Simulation summary

Crystal	System	Theory	Remark	Result
rutile TiO2 with 2 Sb for Ti and 2 N for O in 8 formula units	lowest arrangement found, stress-free, space group Imm2	r2SCAN+rVV10	not checked against measurements	effective number of neighbours coordinating antimony 6; max. Sb displacement from ideal site 0.01 Å; max. O displacement from ideal site 0.07 Å; max. N displacement from ideal site 0.03 Å
P42/nmc-phase Hf0.5Zr0.5O2 whose cation sites are 12.5% Sb and whose O sites are 3.12% vacant, the vacancies compensating the dopant	stress-free, one quasi-random Hf14Zr14Sb4O62 cell	r2SCAN+rVV10	the tetragonal cell is distorted, and is tetragonal only on average	effective number of nearest neighbors of Sb 4.1; average first-shell bond length of Sb 2.099 Å; effective number of nearest neighbors of Hf 6.5; average first-shell bond length of Hf 2.129 Å; effective number of nearest neighbors of Zr 6.5; average first-shell bond length of Zr 2.144 Å